crystal, lab value, method, remark, result
monolayer SnS2 on ZrTe2, -, r2SCAN+rVV10, -, unrelaxed work of separation 0.220 J/m²; spacing 3.518 Å; work function of the contact 5.032 eV; change of vacuum level on adding the sheet 0.190 eV
2D heterostructure W0.5Mo0.5S2/MoTeSe, -, r2SCAN+rVV10 with HSE06 band edges, -, electron barrier from the lower sheet into the upper 0.160 eV
6H SiC (0001)B/orthorhombic MgB7 (001), -, r2SCAN+rVV10 with HSE06 band edges, -, valence offset (film less substrate) -0.21 eV; conduction offset (film less substrate) 0.55 eV
cubic CoGa (110) grown on tetragonal LaCuOSe (100), -, r2SCAN+rVV10, -, shortest distance across 2.06 Å; interface dipole 2.10 eV
I-42d CuInSe2(110) on F-43m CdS(110), "the interface of CdS with CuInSe2 (chalcopyrite): valence band offset 0.8 eV (in size, XPS)", r2SCAN+rVV10 with dielectric-dependent hybrid r2SCAN band edges, -, valence offset (film less substrate) 1.44 eV
SiGe3–amorphous Hf0.6Y0.4O1.8 interface, -, r²SCAN, a learned potential made the glass; this method failed its lab check, insulator density 7.385 g/cm³; insulator's optical permittivity 3.933
P63/mmc V2AlC(0001) on C2/m Ga4GeO8(20-1), -, r2SCAN+rVV10, -, shortest distance across 1.95 Å; interface dipole -1.51 eV
SbI3 on MoSi2N4, -, r2SCAN+rVV10 with HSE06 band edges, this method failed a lab check: barrier for holes, hole barrier from the lower sheet into the upper 0.473 eV
"SrTi0.5Hf0.5O3/SrZrO3 heterojunction, (001) orientation, at the in-plane lattice constant of KTaO3", -, a dielectric-dependent hybrid with spin–orbit coupling, -, hole barrier from the first layer into the second 0.284 eV; theoretical first layer's gap 4.735 eV; theoretical second layer's gap 5.897 eV
Ti5Sn3/AlN (0001) metal-semiconductor junction, -, r²SCAN, -, interface energy 1.81 J/m²
tetragonal Si3Ge (112) [diamond structure (110)] grown on cubic PrN (100), -, r2SCAN+rVV10, -, work of separation 1.41 J/m²; shortest distance across 1.74 Å; interface dipole 2.17 eV
cubic ZrO2 (110)/cubic Mg2Ge (110), -, r2SCAN+rVV10 with HSE06 band edges, -, valence offset (film less substrate) -4.21 eV; conduction offset (film less substrate) 0.36 eV
orthorhombic NaMgF3 (010) grown on hexagonal MoS2 (0001), -, r2SCAN+rVV10, -, work of separation 0.33 J/m²; shortest distance across 2.93 Å; interface dipole 0.02 eV
"NiSi/Si (111) metal-semiconductor junction, with segregated Be", -, r2SCAN with HSE06 band edges, this method failed its lab check, electron barrier 0.60 eV; hole barrier 0.52 eV
VNi3 on InAlP2(001), -, r²SCAN, -, interface energy 0.52 J/m²
a-SiO2/largely crystalline HfO2 stack with a dipole layer of 75% V/25% Ti oxide, -, r2SCAN with HSE06's opening, a learned potential made the glass, theoretical slab gap 3.163 eV
monoclinic Nb2Se3 (10-1) grown on cubic BaSe (100), -, r2SCAN+rVV10, this method failed a lab check: work of separation, work of separation 0.45 J/m²
rhombohedral Pt2Te3 (0001) grown on SiC (110) [F-43m], -, r2SCAN+rVV10, -, shortest distance across 2.28 Å; interface dipole -0.33 eV
Pm-3m MgAg(100) on P43212 Y2Ge2O7(001), -, r2SCAN+rVV10, -, shortest distance across 2.00 Å
cubic Li3Sb (110)/orthorhombic In4Te3 (010), -, r2SCAN+rVV10 with HSE06 band edges, -, valence offset (film less substrate) 0.52 eV; conduction offset (film less substrate) 1.08 eV
orthorhombic ScGe2 (010) grown on tetragonal WO3 (001), -, r2SCAN+rVV10, this method failed a lab check: work of separation, work of separation 2.12 J/m²
Re3Ta on amorphous SiO2, -, r2SCAN with HSE06 band edges, a learned potential made the glass; doubtful, hole barrier 4.982 eV
Pt3Sn/4H-SiC (000-1) metal-semiconductor junction, -, r²SCAN, -, interface energy -0.05 J/m²
In2Se3-oct on PtO2, -, r2SCAN+rVV10, -, binding energy 14.56 meV/Å²; spacing 3.001 Å; interface dipole -0.144 eV
Hg0.5625Zn0.125Mg0.3125Se0.625Te0.375/Hg0.6875Zn0.3125S0.0625Se0.5625Te0.375 on GaSb(001), -, HSE06 with spin–orbit coupling, -, electron barrier from the first layer into the second -0.344 eV; hole barrier from the first layer into the second -0.257 eV; theoretical first layer's gap 0.804 eV; theoretical second layer's gap 0.203 eV
tetragonal NbGa3 (001) grown on tetragonal Ga2AsP (100) [zincblende (110)], -, r2SCAN+rVV10, this method failed a lab check: work of separation, work of separation 1.58 J/m²
ML WS2–amorphous Zr0.3Si0.7O2 interface, -, r2SCAN with hybrid band edges, a learned potential made the glass; this method failed its lab check, electron barrier 2.302 eV; hole barrier 3.799 eV
AuCu3/GaN (000-1) metal-semiconductor junction, -, r²SCAN, -, interface energy 1.52 J/m²
a-SiO2/largely crystalline HfO2 stack with a dipole layer of 75% Nb/25% Th oxide, -, r²SCAN, a learned potential made the glass, threshold shift -0.131 V; added thickness 3.297 Å; energy per cation from its crystalline oxide 0.071 eV
cubic BN (110) grown on hexagonal WN (0001), -, r2SCAN+rVV10, an idealized interface; this method failed its lab check, inverse interface capacitance with frozen ions -1.1 m²/F; added equivalent oxide thickness with frozen ions -0.4 Å
"Ge0.375Si0.625/Sn0.03125Si0.96875 heterojunction, (001) orientation, at the in-plane lattice constant of Ge", -, HSE06 with spin–orbit coupling, -, electron barrier from the first layer into the second -0.237 eV; hole barrier from the first layer into the second 0.135 eV; theoretical first layer's gap 0.602 eV; theoretical second layer's gap 0.500 eV
cubic TaC (100) grown on cubic Ar (111), -, r2SCAN+rVV10, -, shortest distance across 3.50 Å; interface dipole 0.47 eV